Computed values

orthorhombic Ba2CuO3 (space group Immm, orthorhombic), As incorporated on the Cu sublattice (As_Cu), site fraction 1/5 | DFT (PBEsol) | lattice constant a 3.792 Å | lattice constant b 4.148 Å | lattice constant c 13.06 Å | mean distance from the doped site to its 4 nearest neighbours 2.010 Å | change in volume per atom 3.414 %
monoclinic Rb2Cd2SSe2 (space group C2/m, monoclinic), (110) surface, 12.2 Å slab | AM05 | electron affinity 1.94 eV
ζ-niobium(V) oxide, Li incorporated on the Nb sublattice (Li_Nb), site fraction 1/8 | r²SCAN50 (remark: doubtful) | calculated widest gap near the Fermi level 5.899 eV; vs experiment: undoped Nb2O5 (phase not stated): band gap = 3.4 eV (approximate)
rhombohedral La2Pd6Al (space group R-3m, rhombohedral), (0001) surface, 5.8 Å slab | DFT (r2SCAN) | work function 3.99 eV
rhombohedral FeCo2Ni2 (space group R3m, rhombohedral) | MEAM (force field) | elastic constant C44 72.45 GPa | Poisson's ratio (Hill average) 0.325 | longitudinal speed of sound in a polycrystal 6.078 km/s | transverse speed of sound in a polycrystal 3.097 km/s | elastic Debye temperature 462.1 K
AlP3 (space group R-3m), (10-11) surface, 10.2 Å film | HSE12 | calculated band gap 1.36 eV
rhombohedral Hg4ZnSe2Te3 (space group R3m, rhombohedral), (11-20) surface, 6.6 Å slab | HISS | calculated smallest direct gap 1.799 eV
monoclinic Au5Ag2In3 (space group C2/c, monoclinic), (001) surface, 5.2 Å slab | hybrid DFT (HSE06) (remark: doubtful: it includes the strain energy of another functional's geometry) | surface energy 0.66 J/m2
trigonal Sr6Pt2Au (space group P-31m, trigonal), (10-11) surface, 9.5 Å slab | r²SCAN+rVV10 | density of states within about 0.2 eV of the Fermi level 0.542 states/eV per atom
tetragonal LaYAuZn (space group P4mm, tetragonal), (110) surface, 10.2 Å slab | DFT (PBEsol) | surface energy 1.01 J/m2
cubic Ta (tantalum) (space group Im-3m, cubic) | MS0 | density of states within about 0.4 eV of the Fermi level 1.308 states/eV per atom
Ni4CoAu2In3 (space group Pm) | PBEsol+DMFT | largest lasting moment of a d shell in the paramagnet 1.587 μB | largest instantaneous moment of a d shell 1.844 μB
tetragonal YZrBi (space group P4/nmm, tetragonal), (100) surface, 8.6 Å slab | DFT (r2SCAN) | mean distance to the nearest neighbour 3.116 Å | distance between the film's outermost nuclei 6.962 Å | shortest distance between two atoms 3.037 Å
monoclinic Cd5HgO6 (space group C2/m, monoclinic) | SevenNet-0+D3(BJ) (machine-learned potential) | energy of mixing from HgO and CdO in the C2/c structure 18.00 meV/atom
monoclinic La2Ni2O5 (space group C2/c, monoclinic), In incorporated on the Ni sublattice (In_Ni) (6-fold site), site fraction 1/8 | EV93 | net spin moment of the cell 5.008 μB | largest spin moment on one atom 1.407 μB
monoclinic Cu2ZnSiS3Te (space group Cm, monoclinic) | hybrid DFT (HSE06) | shortest distance between two atoms 2.140 Å
cubic HInO2 (space group P213, cubic), Pb incorporated on the In sublattice (Pb_In), site fraction 1/8 | DFT (r2SCAN) | substitution energy 2.59 eV
Pd2Au3Sn2 (space group C2/m), (010) surface, 8.7 Å film | hybrid DFT (HSE06) (remark: doubtful) | density of states within about 0.2 eV of the Fermi level 0.261 states/eV per atom
Y2RhSi2 (space group P4/mbm) | PET-MAD-S 1.6 (machine-learned potential) | energy of formation -1.02 eV/atom
monoclinic ScCu2InO4 (space group C2/m, monoclinic), Ag incorporated on the Cu sublattice (Ag_Cu) (site 2 of 3), site fraction 1/8 | hybrid DFT (HSE06) | calculated widest gap near the Fermi level 2.472 eV | calculated gap between filled and empty levels 2.472 eV
Sc2Au3In (space group P-3m1), (10-10) surface, 12.3 Å film | hybrid DFT (HSE06) | work function 3.98 eV
Ge3SSeTe (space group Cm) | AM05 | calculated widest gap near the Fermi level 0.260 eV | calculated gap between filled and empty levels 0.260 eV
tetragonal Cs2ThI4Br2 (space group I4/mmm, tetragonal) | DFT (r2SCAN) | volume 47.0 Å³/atom
tetragonal Y2RuNi3Ga4 (space group P-4m2, tetragonal), neutral Ru-on-Y antisite (Ru_Y), 30-atom host supercell, chemical potentials taken from the elemental phases | DFT (r2SCAN) | defect formation energy 4.02 eV